{"formula": "low-cristobalite SiO₂(101) carrying 4.9 single (Q³) SiOH groups per 100 Å²", "case": "reaction Zn-O-H* + ZnEt2 → Zn-O-ZnEt* + C2H6 (next cycle's ligand exchange; following O-H* + ZnMe2 → O-ZnMe* + CH4 and then O-ZnMe* + H2O → O-Zn(OH)* + CH4; the grafted Zn is bonded to one O and one OH of the surface), periodic cell with a 1.63 nm² cross section", "xc": "transition-state theory on r2SCAN+rVV10", "remark": "this method missed its lab check on barriers; a barrierless path may exist; the reference surface relaxed to a lower form", "log10 reaction rate (s⁻¹ per free site, from the gas, 1 Torr, 100 °C)": -3.7, "log10 reaction rate (s⁻¹ per free site, from the gas, 1 Torr, 200 °C)": -2.8, "log10 reaction rate (s⁻¹ per free site, from the gas, 1 Torr, 300 °C)": -2.1, "log10 reaction rate (s⁻¹ per free site, from the gas, 1 Torr, 400 °C)": -1.6, "log10 of the first-order rate constant in s⁻¹ for barrier crossing from the adsorbed state at 100 °C": -0.9, "log10 of the first-order rate constant in s⁻¹ for barrier crossing from the adsorbed state at 200 °C": 2.0}
{"formula": "(0001) surface of β-Si₃N₄ terminated by F (6.0 nm⁻²) and NH (6.0 nm⁻²)", "case": "etch step (*N)2(*NH)SiF + COF2(g) → (*N)2SiF2 + *NH(COF) (COF2 breaking the Si-N back bond (to *NH)), periodic slab with a lateral area of 1.50 nm²", "xc": "transition-state theory on rev-vdW-DF2//r2SCAN+rVV10", "remark": "r2SCAN+rVV10 missed its lab check on barriers", "log10 reaction rate (s⁻¹ per free site, from gas, 1 Torr, 25 °C)": -38.2, "log10 reaction rate (s⁻¹ per free site, from gas, 1 Torr, 250 °C)": -21.9, "log10 reaction rate (s⁻¹ per free site, from gas, 1 Torr, 600 °C)": -13.1, "base-10 logarithm of the first-order rate constant in s⁻¹ for reaction of the adsorbed reactant at 25 °C": -31.6, "base-10 logarithm of the first-order rate constant in s⁻¹ for reaction of the adsorbed reactant at 250 °C": -13.7, "base-10 logarithm of the first-order rate constant in s⁻¹ for reaction of the adsorbed reactant at 600 °C": -4.2}
{"formula": "hydroxylated monoclinic HfO₂(-111) with 2.3 terminal and 2.3 bridging OH/nm²", "case": "reaction CoCp(CO)2 → Co(C5H5)(CO)* + CO (neutral ligand's displacement), 1.31 nm² slab cell", "xc": "transition-state theory on r2SCAN+rVV10", "remark": "not checked against measurements; a spin crossing wasn't calculated; its electronic state is in doubt; the barrier may be largely the molecule's release from another site; the products lie above the transition state", "base-10 logarithm of the per-site rate (s⁻¹, per free site) of barrier crossing from the gas at 1 Torr and 100 °C": -4.3, "base-10 logarithm of the per-site rate (s⁻¹, per free site) of barrier crossing from the gas at 1 Torr and 200 °C": -3.2, "base-10 logarithm of the per-site rate (s⁻¹, per free site) of barrier crossing from the gas at 1 Torr and 300 °C": -2.5, "base-10 logarithm of the per-site rate (s⁻¹, per free site) of barrier crossing from the gas at 1 Torr and 400 °C": -2.0, "log₁₀ of the first-order rate constant for reaction from the adsorbed state, in s⁻¹, at 100 °C": -4.0, "log₁₀ of the first-order rate constant for reaction from the adsorbed state, in s⁻¹, at 200 °C": -0.2}
{"formula": "LaF₃(0001) facet", "case": "ligand transfer F* + SOCl2 → Cl* + SOFCl, which hands Cl to a top La atom (originally bonded to 9 F), lateral cell area of 1.33 nm²", "xc": "transition-state theory on RPBE//r2SCAN+rVV10", "remark": "r2SCAN+rVV10 missed its lab check on barriers; a lower path may exist", "log10 of the rate per empty site in s⁻¹ for gas-phase reactant at 1 Torr crossing the barrier at 150 °C": -20.4, "log10 of the rate per empty site in s⁻¹ for gas-phase reactant at 1 Torr crossing the barrier at 250 °C": -16.3, "log10 of the rate per empty site in s⁻¹ for gas-phase reactant at 1 Torr crossing the barrier at 350 °C": -13.4}
{"formula": "fluorinated rutile SnO₂(110) (9.3 F/nm²)", "case": "ligand transfer F* + HBr → Br* + HF, which hands Br to a top Sn atom (originally bonded to 5 O and 1 F), lateral cell area of 1.29 nm²", "xc": "transition-state theory on HSE06-D3(BJ)//r2SCAN+rVV10", "remark": "r2SCAN+rVV10 missed its lab check on barriers; sensitive to the slab's thickness", "log10 of the rate per empty site in s⁻¹ for gas-phase reactant at 1 Torr crossing the barrier at 150 °C": -5.0, "log10 of the rate per empty site in s⁻¹ for gas-phase reactant at 1 Torr crossing the barrier at 250 °C": -3.6, "log10 of the rate per empty site in s⁻¹ for gas-phase reactant at 1 Torr crossing the barrier at 350 °C": -2.7, "log10 of the first-order rate constant in s⁻¹ for reaction of the adsorbed reactant at 150 °C": 0.6, "log10 of the first-order rate constant in s⁻¹ for reaction of the adsorbed reactant at 250 °C": 2.7, "log10 of the first-order rate constant in s⁻¹ for reaction of the adsorbed reactant at 350 °C": 4.1}
{"formula": "Al(111) clean surface", "case": "reaction H2O → OH* + H* (dissociative adsorption), 1.10 nm² slab cell", "xc": "transition-state theory on rev-vdW-DF2//r2SCAN+rVV10", "remark": "r2SCAN+rVV10 missed its lab check on barriers", "base-10 logarithm of the per-site rate (s⁻¹, per free site) of barrier crossing from the gas at 1 Torr and 100 °C": 0.7, "base-10 logarithm of the per-site rate (s⁻¹, per free site) of barrier crossing from the gas at 1 Torr and 200 °C": 1.1, "base-10 logarithm of the per-site rate (s⁻¹, per free site) of barrier crossing from the gas at 1 Torr and 300 °C": 1.4, "base-10 logarithm of the per-site rate (s⁻¹, per free site) of barrier crossing from the gas at 1 Torr and 400 °C": 1.6, "log₁₀ of the first-order rate constant for reaction from the adsorbed state, in s⁻¹, at 100 °C": 6.2, "log₁₀ of the first-order rate constant for reaction from the adsorbed state, in s⁻¹, at 200 °C": 7.4}
{"formula": "clean Si(001)-(2×1) surface with rebonded SB step edges", "case": "reaction Ge2H6(g) → Ge2H5* + H* (dissociative adsorption) at the two atoms of the upper terrace's last dimer (bare Si and bare Si), 4.73 nm² slab cell", "xc": "transition-state theory on rev-vdW-DF2//r2SCAN+rVV10", "remark": "r2SCAN+rVV10 missed its lab check on barriers; the steps were kept buckled, though a level form with spins is lower in some methods", "base-10 logarithm of the per-site rate (s⁻¹, per free site) of barrier crossing from the gas at 1 Torr and 400 °C": 2.7, "base-10 logarithm of the per-site rate (s⁻¹, per free site) of barrier crossing from the gas at 1 Torr and 600 °C": 2.4, "base-10 logarithm of the per-site rate (s⁻¹, per free site) of barrier crossing from the gas at 1 Torr and 800 °C": 2.3, "base-10 logarithm of the per-site rate (s⁻¹, per free site) of barrier crossing from the gas at 1 Torr and 1000 °C": 2.2, "log₁₀ of the first-order rate constant for reaction from the adsorbed state, in s⁻¹, at 400 °C": 8.6, "log₁₀ of the first-order rate constant for reaction from the adsorbed state, in s⁻¹, at 600 °C": 9.4}
{"formula": "(111) surface of germanium with every outermost atom terminated by a single hydrogen atom", "case": "etch step (*Ge)SiH2Cl + H2O(g) → *GeH + SiH2Cl(OH)(g) (H2O breaking the last Si-Ge back bond), periodic slab with a lateral area of 1.25 nm²", "xc": "transition-state theory on RPBE//r2SCAN+rVV10", "remark": "r2SCAN+rVV10 missed its lab check on barriers", "log10 reaction rate (s⁻¹ per free site, from gas, 1 Torr, 25 °C)": -19.3, "log10 reaction rate (s⁻¹ per free site, from gas, 1 Torr, 250 °C)": -10.4, "log10 reaction rate (s⁻¹ per free site, from gas, 1 Torr, 600 °C)": -5.6}
{"formula": "fluorinated β-Ga2O3(010), with 11.6 F per nm²", "case": "ligand transfer F* + SiH4 → H* + SiH3F, which hands H to a top Ga atom (originally bonded to 3 F and 2 O), 1.37 nm² cell", "xc": "transition-state theory on rev-vdW-DF2//r2SCAN+rVV10", "remark": "r2SCAN+rVV10 missed its lab check on barriers; the surface is metastable, as it has a lower form", "log10 of the rate per empty site in s⁻¹ for gas-phase reactant at 1 Torr crossing the barrier at 150 °C": 2.5, "log10 of the rate per empty site in s⁻¹ for gas-phase reactant at 1 Torr crossing the barrier at 250 °C": 2.6, "log10 of the rate per empty site in s⁻¹ for gas-phase reactant at 1 Torr crossing the barrier at 350 °C": 2.6, "log10 of the first-order rate constant in s⁻¹ for reaction of the adsorbed reactant at 150 °C": 6.9, "log10 of the first-order rate constant in s⁻¹ for reaction of the adsorbed reactant at 250 °C": 8.0, "log10 of the first-order rate constant in s⁻¹ for reaction of the adsorbed reactant at 350 °C": 8.7}
{"formula": "H-terminated Si₀.₅Ge₀.₅(100)-(2×1) with one H per dimer atom", "case": "etch step (*Ge)2(*SiH)Ge• + SF6(g) → (*Ge)2(*SiH)GeF + SF5(g) (the dangling bond taking F from SF6), periodic slab with a lateral area of 1.22 nm²", "xc": "transition-state theory on HSE06-D3(BJ)//r2SCAN+rVV10", "remark": "this method missed its lab check on barriers; one random arrangement of the alloy; semilocal DFT tends to lower or remove radicals' barriers", "log10 reaction rate (s⁻¹ per free site, from gas, 1 Torr, 25 °C)": -3.4, "log10 reaction rate (s⁻¹ per free site, from gas, 1 Torr, 250 °C)": -0.3, "log10 reaction rate (s⁻¹ per free site, from gas, 1 Torr, 600 °C)": 1.6, "base-10 logarithm of the first-order rate constant in s⁻¹ for reaction of the adsorbed reactant at 25 °C": 3.2, "base-10 logarithm of the first-order rate constant in s⁻¹ for reaction of the adsorbed reactant at 250 °C": 7.7, "base-10 logarithm of the first-order rate constant in s⁻¹ for reaction of the adsorbed reactant at 600 °C": 10.1}
{"formula": "H-passivated InP(001) with a 2×2 reconstruction", "case": "reaction In(CH3)3(g) + H* → In(CH3)2* + CH4(g) (exchange with a surface group; the molecule's C atom bonds to the surface group's H atom, and the rest of the molecule stays on the surface) at a surface P atom, one H per dimer, 1.39 nm² cell", "xc": "transition-state theory on r2SCAN+rVV10", "remark": "not checked against measurements", "base-10 logarithm of the per-site rate (s⁻¹, per free site) of barrier crossing from the gas at 1 Torr and 400 °C": 1.1, "base-10 logarithm of the per-site rate (s⁻¹, per free site) of barrier crossing from the gas at 1 Torr and 550 °C": 1.0, "base-10 logarithm of the per-site rate (s⁻¹, per free site) of barrier crossing from the gas at 1 Torr and 700 °C": 0.9, "log₁₀ of the first-order rate constant for reaction from the adsorbed state, in s⁻¹, at 400 °C": 6.5, "log₁₀ of the first-order rate constant for reaction from the adsorbed state, in s⁻¹, at 550 °C": 7.6, "log₁₀ of the first-order rate constant for reaction from the adsorbed state, in s⁻¹, at 700 °C": 8.3}
{"formula": "bare GaP(110)", "case": "etch step CF4(g) → CF3 (near the surface, with no covalent bond to it) + F (on 1 Ga) (CF4 breaking its C-F bond), 1.25 nm² cell", "xc": "transition-state theory on rev-vdW-DF2//r2SCAN+rVV10", "remark": "not checked against measurements; a spin crossing wasn't calculated", "log10 of the rate per empty site in s⁻¹ for gas-phase reactant at 1 Torr crossing the barrier at 25 °C": -26.1, "log10 of the rate per empty site in s⁻¹ for gas-phase reactant at 1 Torr crossing the barrier at 250 °C": -13.1, "log10 of the rate per empty site in s⁻¹ for gas-phase reactant at 1 Torr crossing the barrier at 600 °C": -6.0, "log10 of the first-order rate constant in s⁻¹ for reaction of the adsorbed reactant at 25 °C": -18.2, "log10 of the first-order rate constant in s⁻¹ for reaction of the adsorbed reactant at 250 °C": -4.6}
{"formula": "diamond(100)-(2×1), with one H on each dimer atom", "case": "etch step (*C)2(*CH)CH + H2O(g) → (*C)(*CH)CH(OH) + *CH (H2O breaking the C-C back bond), 1.01 nm² cell", "xc": "transition-state theory on HSE06-D3(BJ)//r2SCAN+rVV10", "remark": "r2SCAN+rVV10 missed its lab check on barriers", "log10 reaction rate (s⁻¹ per free site, from gas, 1 Torr, 25 °C)": -87.2, "log10 reaction rate (s⁻¹ per free site, from gas, 1 Torr, 250 °C)": -48.4, "log10 reaction rate (s⁻¹ per free site, from gas, 1 Torr, 600 °C)": -27.6, "base-10 logarithm of the first-order rate constant in s⁻¹ for reaction of the adsorbed reactant at 25 °C": -81.1}
{"formula": "clean InN(0001)-2×2 with In adatoms", "case": "reaction NH3(g) → NH2* + H* (dissociative adsorption; NH2 goes to the In rest atom and H to the In adatom) at an adatom and the nearest rest atom (bare In and bare In), 1.30 nm² cell", "xc": "transition-state theory on RPBE//r2SCAN+rVV10", "remark": "r2SCAN+rVV10 missed its lab check on barriers; its electronic state is in doubt; the path was followed in a higher electronic state", "base-10 logarithm of the per-site rate (s⁻¹, per free site) of barrier crossing from the gas at 1 Torr and 400 °C": -2.7, "base-10 logarithm of the per-site rate (s⁻¹, per free site) of barrier crossing from the gas at 1 Torr and 550 °C": -1.7, "base-10 logarithm of the per-site rate (s⁻¹, per free site) of barrier crossing from the gas at 1 Torr and 700 °C": -1.0}
{"formula": "hydroxylated wurtzite ZnO(0001), with 5.6 bridging OH per nm²", "case": "reaction O-Ga(NMe2)2* + H2O → O-Ga(NMe2)(OH)* + HNMe2 (co-reactant's ligand exchange; following O-H* + Ga(NMe2)3 → O-Ga(NMe2)2* + HNMe2; the grafted Ga is bonded to one O and one OH of the surface), 1.08 nm² cell", "xc": "transition-state theory on r2SCAN+rVV10", "remark": "this method missed its lab check on barriers; a higher saddle may lie on the way; a lower path may exist; the barrier may be largely the molecule's release from another site; the polar slab has an unscreened field", "base-10 logarithm of the per-site rate (s⁻¹, per free site) of barrier crossing from the gas at 1 Torr and 300 °C": 3.1, "base-10 logarithm of the per-site rate (s⁻¹, per free site) of barrier crossing from the gas at 1 Torr and 400 °C": 2.9, "log₁₀ of the first-order rate constant for reaction from the adsorbed state, in s⁻¹, at 100 °C": -2.1, "log₁₀ of the first-order rate constant for reaction from the adsorbed state, in s⁻¹, at 200 °C": 1.2, "log₁₀ of the first-order rate constant for reaction from the adsorbed state, in s⁻¹, at 300 °C": 3.3, "log₁₀ of the first-order rate constant for reaction from the adsorbed state, in s⁻¹, at 400 °C": 4.9}
{"formula": "clean GaAs(001) with α-type c(4×4) reconstruction", "case": "reaction CCl4(g) → CCl3* + Cl* (dissociative adsorption; CCl3 goes to the As atom and Cl to the Ga atom) at the two atoms of one dimer (bare Ga and bare As), at the center dimer of a dimer block, 1.28 nm² supercell", "xc": "transition-state theory on r2SCAN+rVV10", "remark": "this method missed its lab check on barriers", "base-10 logarithm of the per-site rate (s⁻¹, per free site) of barrier crossing from the gas at 1 Torr and 400 °C": 3.7, "base-10 logarithm of the per-site rate (s⁻¹, per free site) of barrier crossing from the gas at 1 Torr and 550 °C": 3.5, "base-10 logarithm of the per-site rate (s⁻¹, per free site) of barrier crossing from the gas at 1 Torr and 700 °C": 3.4, "log₁₀ of the first-order rate constant for reaction from the adsorbed state, in s⁻¹, at 400 °C": 10.2, "log₁₀ of the first-order rate constant for reaction from the adsorbed state, in s⁻¹, at 550 °C": 10.7, "log₁₀ of the first-order rate constant for reaction from the adsorbed state, in s⁻¹, at 700 °C": 11.0}
{"formula": "bare amorphous Al2O3", "case": "etch step CCl4(g) → CCl3 (near the surface, with no covalent bond to it) + Cl (on 1 Al), with the surface's Al-O formed, where the CCl3 is held as a cation (CCl4 breaking its C-Cl bond), 1.11 nm² cell", "xc": "transition-state theory on r2SCAN+rVV10", "remark": "not checked against measurements; one patch of a glass that a learned potential made", "log10 reaction rate (s⁻¹ per free site, from gas, 1 Torr, 250 °C)": 4.4, "log10 reaction rate (s⁻¹ per free site, from gas, 1 Torr, 600 °C)": 3.3, "base-10 logarithm of the first-order rate constant in s⁻¹ for reaction of the adsorbed reactant at 25 °C": 7.3, "base-10 logarithm of the first-order rate constant in s⁻¹ for reaction of the adsorbed reactant at 250 °C": 9.6, "base-10 logarithm of the first-order rate constant in s⁻¹ for reaction of the adsorbed reactant at 600 °C": 10.7}
{"formula": "InF3(01-12)", "case": "ligand transfer F* + HI → I* + HF, which hands I to a top In atom (originally bonded to 6 F), 1.17 nm² cell", "xc": "transition-state theory on HSE06-D3(BJ)//r2SCAN+rVV10", "remark": "r2SCAN+rVV10 missed its lab check on barriers", "log10 of the rate per empty site in s⁻¹ for gas-phase reactant at 1 Torr crossing the barrier at 350 °C": 4.4, "log10 of the first-order rate constant in s⁻¹ for reaction of the adsorbed reactant at 150 °C": 10.7, "log10 of the first-order rate constant in s⁻¹ for reaction of the adsorbed reactant at 250 °C": 11.1, "log10 of the first-order rate constant in s⁻¹ for reaction of the adsorbed reactant at 350 °C": 11.4}
{"formula": "bare GeO₂ rutile (110)", "case": "etch step *GeCl2 + HCl(g) → *GeCl2-Cl + H (on 1 O) (HCl splitting its H-Cl bond; once the site has reacted with 2 HCl), periodic slab with a lateral area of 1.07 nm²", "xc": "transition-state theory on HSE06-D3(BJ)//r2SCAN+rVV10", "remark": "not checked against measurements; sensitive to the slab's thickness", "log10 reaction rate (s⁻¹ per free site, from gas, 1 Torr, 25 °C)": -9.9, "log10 reaction rate (s⁻¹ per free site, from gas, 1 Torr, 250 °C)": -4.7, "log10 reaction rate (s⁻¹ per free site, from gas, 1 Torr, 600 °C)": -1.8, "base-10 logarithm of the first-order rate constant in s⁻¹ for reaction of the adsorbed reactant at 25 °C": -8.5, "base-10 logarithm of the first-order rate constant in s⁻¹ for reaction of the adsorbed reactant at 250 °C": 0.2, "base-10 logarithm of the first-order rate constant in s⁻¹ for reaction of the adsorbed reactant at 600 °C": 4.8}
{"formula": "clean bixbyite Y₂O₃(111) surface", "case": "etch step *Y + *OH + HBr(g) → *Y-Br + H2O(g) (HBr turning OH into H2O; once the site has reacted with 1 HBr), periodic slab with a lateral area of 1.94 nm²", "xc": "transition-state theory on RPBE//r2SCAN+rVV10", "remark": "not checked against measurements", "log10 reaction rate (s⁻¹ per free site, from gas, 1 Torr, 25 °C)": -8.2, "log10 reaction rate (s⁻¹ per free site, from gas, 1 Torr, 250 °C)": -3.6, "log10 reaction rate (s⁻¹ per free site, from gas, 1 Torr, 600 °C)": -1.0}
{"formula": "hydroxylated bixbyite In₂O₃(111) surface with a bridging OH density of 3.4 nm⁻²", "case": "reaction OH* + NH3 → NH2* + H2O (surface group's replacement), 1.78 nm² slab cell", "xc": "transition-state theory on r2SCAN+rVV10", "remark": "not checked against measurements; the barrier may be largely the molecule's release from another site; the products lie above the transition state", "base-10 logarithm of the per-site rate (s⁻¹, per free site) of barrier crossing from the gas at 1 Torr and 300 °C": 2.2, "base-10 logarithm of the per-site rate (s⁻¹, per free site) of barrier crossing from the gas at 1 Torr and 400 °C": 2.2, "log₁₀ of the first-order rate constant for reaction from the adsorbed state, in s⁻¹, at 100 °C": -0.7, "log₁₀ of the first-order rate constant for reaction from the adsorbed state, in s⁻¹, at 200 °C": 2.2, "log₁₀ of the first-order rate constant for reaction from the adsorbed state, in s⁻¹, at 300 °C": 4.0, "log₁₀ of the first-order rate constant for reaction from the adsorbed state, in s⁻¹, at 400 °C": 5.3}
{"formula": "bare AlAs(110)", "case": "reaction As(CH3)3(g) → As(CH3)2* + CH3* (dissociative adsorption; As(CH3)2 goes to the As atom and CH3 to the Al atom) at two bonded surface atoms (bare Al and bare As), periodic cell with a 1.36 nm² cross section", "xc": "transition-state theory on r2SCAN+rVV10", "remark": "this method missed its lab check on barriers", "log10 reaction rate (s⁻¹ per free site, from the gas, 1 Torr, 400 °C)": -3.9, "log10 reaction rate (s⁻¹ per free site, from the gas, 1 Torr, 550 °C)": -2.9, "log10 reaction rate (s⁻¹ per free site, from the gas, 1 Torr, 700 °C)": -2.2, "log10 of the first-order rate constant in s⁻¹ for barrier crossing from the adsorbed state at 400 °C": -1.4, "log10 of the first-order rate constant in s⁻¹ for barrier crossing from the adsorbed state at 550 °C": 1.3, "log10 of the first-order rate constant in s⁻¹ for barrier crossing from the adsorbed state at 700 °C": 3.1}
{"formula": "Ge(001)-(2×1) with all other surface sites capped by H", "case": "reaction H2O(g) → OH* + H* (dissociative adsorption; OH goes to the Sn atom and H to the Ge atom) at the two atoms of one dimer (bare Ge and bare Sn), 2.56 nm² slab cell", "xc": "transition-state theory on HSE06-D3(BJ)//r2SCAN+rVV10 with a ωB97M-V cluster correction", "remark": "r2SCAN+rVV10 missed its lab check on barriers", "base-10 logarithm of the per-site rate (s⁻¹, per free site) of barrier crossing from the gas at 1 Torr and 300 °C": -2.0, "base-10 logarithm of the per-site rate (s⁻¹, per free site) of barrier crossing from the gas at 1 Torr and 400 °C": -1.4, "base-10 logarithm of the per-site rate (s⁻¹, per free site) of barrier crossing from the gas at 1 Torr and 500 °C": -0.8, "log₁₀ of the first-order rate constant for reaction from the adsorbed state, in s⁻¹, at 300 °C": 2.8, "log₁₀ of the first-order rate constant for reaction from the adsorbed state, in s⁻¹, at 400 °C": 4.1, "log₁₀ of the first-order rate constant for reaction from the adsorbed state, in s⁻¹, at 500 °C": 5.2}
{"formula": "fluorine-terminated m-ZrO₂(-111) with a F surface density of 18.0 nm⁻²", "case": "ligand transfer F* + AlCl(CH3)2 → Cl* + AlF(CH3)2, which hands Cl to a top Zr atom (originally bonded to 5 F and 3 O; already with 2 Cl in place of as many F), lateral cell area of 1.33 nm²", "xc": "transition-state theory on RPBE//r2SCAN+rVV10", "remark": "r2SCAN+rVV10 missed its lab check on barriers; the starting surface has a lower form; the surface is metastable, as it has a lower form", "log10 of the rate per empty site in s⁻¹ for gas-phase reactant at 1 Torr crossing the barrier at 150 °C": -12.9, "log10 of the rate per empty site in s⁻¹ for gas-phase reactant at 1 Torr crossing the barrier at 250 °C": -10.6, "log10 of the rate per empty site in s⁻¹ for gas-phase reactant at 1 Torr crossing the barrier at 350 °C": -9.0}
{"formula": "clean InAs(110)", "case": "reaction SiH4(g) → SiH3* + H* (dissociative adsorption; SiH3 goes to the As atom and H to the In atom) at two bonded surface atoms (bare In and bare As), 1.57 nm² cell", "xc": "transition-state theory on rev-vdW-DF2//r2SCAN+rVV10", "remark": "r2SCAN+rVV10 missed its lab check on barriers", "base-10 logarithm of the per-site rate (s⁻¹, per free site) of barrier crossing from the gas at 1 Torr and 400 °C": -5.3, "base-10 logarithm of the per-site rate (s⁻¹, per free site) of barrier crossing from the gas at 1 Torr and 550 °C": -3.8, "base-10 logarithm of the per-site rate (s⁻¹, per free site) of barrier crossing from the gas at 1 Torr and 700 °C": -2.7, "log₁₀ of the first-order rate constant for reaction from the adsorbed state, in s⁻¹, at 400 °C": 2.3, "log₁₀ of the first-order rate constant for reaction from the adsorbed state, in s⁻¹, at 550 °C": 4.0}
{"formula": "(000-1) face of 4H-SiC with one hydrogen atom bonded to every surface carbon atom", "case": "etch step (*Si)3CH + CH3(g) → (*Si)3C• + CH4(g) (CH3• taking H), periodic slab with a lateral area of 0.98 nm²", "xc": "transition-state theory on HSE06-D3(BJ)//r2SCAN+rVV10 with a ωB97M-V cluster correction", "remark": "r2SCAN+rVV10 missed its lab check on barriers; on the hexagonally stacked one of this polytype's two terraces; semilocal DFT tends to lower or remove radicals' barriers", "log10 reaction rate (s⁻¹ per free site, from gas, 1 Torr, 25 °C)": -1.5, "log10 reaction rate (s⁻¹ per free site, from gas, 1 Torr, 250 °C)": 0.8, "log10 reaction rate (s⁻¹ per free site, from gas, 1 Torr, 600 °C)": 2.2, "base-10 logarithm of the first-order rate constant in s⁻¹ for reaction of the adsorbed reactant at 25 °C": 3.9}